r2SCAN meta-GGA gives tetragonal ThCo2Si2 (space group I4/mmm) a real part of the dielectric constant at a wavelength of 633 nm of 5.9 and an absorptive part ε2 of the complex permittivity for 633 nm light of 13.
r2SCAN meta-GGA gives tetragonal UCo4B4 (space group P4_2/nmc) a real part of the dielectric constant at a wavelength of 633 nm of 5.3 and an absorptive part ε2 of the complex permittivity for 633 nm light of 28.
r2SCAN meta-GGA predicts that orthorhombic SrPd5In7 (space group Imm2) has a real part of the dielectric constant at a wavelength of 633 nm of -8.8 and an absorptive part ε2 of the complex permittivity for 633 nm light of 15.
r2SCAN meta-GGA predicts that orthorhombic CeRuIn2 (space group Cmcm) has a real part of the dielectric constant at a wavelength of 633 nm of 3.1 and an absorptive part ε2 of the complex permittivity for 633 nm light of 23.
r2SCAN meta-GGA gives rhombohedral SrMg2Zn2Ge2 (space group R-3m) a real part of the dielectric constant at a wavelength of 633 nm of 6.7 and an absorptive part ε2 of the complex permittivity for 633 nm light of 25.
r2SCAN+rVV10 gives Ba2SbTe5 (space group I4mm) a real part of the dielectric constant at a wavelength of 633 nm of 0.23 and an absorptive part ε2 of the complex permittivity for 633 nm light of 5.8.
r2SCAN+rVV10 gives rhombohedral Sr3As (space group R-3m) a real part of the dielectric constant at a wavelength of 633 nm of 0.18 and an absorptive part ε2 of the complex permittivity for 633 nm light of 5.7.
r2SCAN meta-GGA predicts that tetragonal ZrTi2Ga4 (space group I4/mmm) has a real part of the dielectric constant at a wavelength of 633 nm of 3.8 and an absorptive part ε2 of the complex permittivity for 633 nm light of 19.